First-principles data

Task: estimate the PBEsol+D3(BJ) result for antifluorite Mg2Si ((110)-plane biaxial strain: +1.5%).
Answer: strain energy 3.995 meV per atom and mean in-plane stress (negative in compression) 2.047 GPa

Task: estimate the rigid-ion Morse (force field) result for cubic BaZrO3 (space group Pm-3m) (+1.5% shear strain between [110] and [001]).
Answer: strain energy 0.859 meV per atom and shear stress σ_s 1.242 GPa

Q: What does DFT-PBEsol give for IrPtSn4 (space group #123) ((001)-plane biaxial strain: -1.6%)?
A: The strain energy is 4.912 meV per atom and the mean in-plane stress (negative in compression) is -2.665 GPa.

Task: estimate the DFT-PBEsol result for BaCO3 (space group #160) ((0001)-plane biaxial strain: -1%).
Answer: strain energy 0.983 meV per atom and mean in-plane stress (negative in compression) -1.043 GPa

Q: What does r²SCAN+rVV10 give for RaAlInTe4 (space group I222) (-2.4% uniaxial strain along [100])?
A: The strain energy is 3.361 meV per atom and the uniaxial stress (tension positive) is -1.187 GPa.

Q: What does PET-OMAD-S (machine-learned potential) give for AgAlSe2 (space group #115) ((001)-plane biaxial strain: +0.75%)?
A: The strain energy is 0.451 meV per atom and the mean in-plane stress (negative in compression) is 0.405 GPa.

Q: What does DFT-r2SCAN give for Pb5S2Se3 (space group #139) ((001)-plane biaxial strain: +1.5%)?
A: The strain energy is 5.345 meV per atom and the mean in-plane stress (negative in compression) is 1.931 GPa.

Q: What does TPSS give for SiGe (space group P-3m1) (+1.5% biaxial strain in the (0001) plane, other dimensions held)?
A: The strain energy is -1.565 meV per atom and the mean in-plane stress (negative in compression) is 3.029 GPa.

Q: What does PET-OMAD-S+D3(BJ) (machine-learned potential) give for Hf2GeN4 (space group #122) (ε_[001] = -1.2%, uniaxial)?
A: The strain energy is 1.520 meV per atom and the uniaxial stress (tension positive) is -3.333 GPa.

Q: What does DFT-PBEsol give for Hg2GeSiAs4 (space group #82) (ε_[001] = +1%, uniaxial)?
A: The strain energy is 0.373 meV per atom and the uniaxial stress (tension positive) is 0.494 GPa.

Q: What does PET-OMat-S (machine-learned potential) give for Mg2CdHgZn2Te6 (space group P2) (-1.2% biaxial strain in the (001) plane)?
A: The strain energy is 2.168 meV per atom and the mean in-plane stress (negative in compression) is -0.969 GPa.

Q: What does DFT-r2SCAN give for LiNbO3-type MgTiO3 (space group R3c) (-1.5% uniaxial strain along [0001], other dimensions held)?
A: The strain energy is 2.362 meV per atom and the uniaxial stress (tension positive) is -4.467 GPa.